DFT results

Formula & Space group & System & Functional & Result \\
\hline
Cr1 Rh9 V1 W1 & R3m & - & DFT (r2SCAN) & N_3d(EF) of V in states/(eV·V atom) 0.48; N_5d(EF) of W in states/(eV·W atom) 0.38; N_3d(EF) of Cr in states/(eV·Cr atom) 1.23; N_4d(EF) of Rh in states/(eV·Rh atom) 0.64 \\
C16H12ClNOS & P-1 & - & r²SCAN+rVV10 & conduction-band effective mass along the [101] axis 3.3 mₑ; electron mass 14° off the [1−1−1] direction 22 mₑ; electron effective mass at 16° from the b axis 39 mₑ \\
KPb2IrO6 & Pnnm & 193Ir Mössbauer spectrum & DFT (r2SCAN) & chemical isomer shift of Ir relative to iridium metal 0.56 mm/s \\
MoAuAl2 & P4/mmm & - & DFT (r2SCAN) & ħω_p (intraband, unscreened) 4.41 eV; smallest principal value of unscreened ħω_p 4.33 eV; position of the lowest plasmon resonance 18.95 eV; αs (opaque sample) 52 %; T_vis of a 10 nm film 27 %; hyperbolic bandwidth 0.00 eV \\
In1 Sc5 Zn4 & P4/mmm & - & DFT (r2SCAN) & largest on-site spin moment (sphere-integrated) 0.15 μ_B \\
Ho1 S4 Tb1 Tl2 & P2/m & - & r²SCAN+rVV10 & me* (3° from c*) 0.70 mₑ; electron effective mass at 3° from the a axis 1.2 mₑ; conduction-band effective mass along b 1.3 mₑ \\
Ag2 Cl6 I1 Rb1 & P1 & - & r²SCAN+rVV10 & computed direct band gap 1.42 eV; computed Eg (with SOC) 1.38 eV \\
Ac1 H1 S1 & P63/mmc & - & DFT (r2SCAN) & Vzz at the S nucleus 0.24 ×10²¹ V/m²; asymmetry parameter of the electric field gradient at S 0.00; modulus of the sulfur nuclear quadrupole coupling e²Qq/h 0.397 MHz; highest ν_NQR(S) 0.198 MHz \\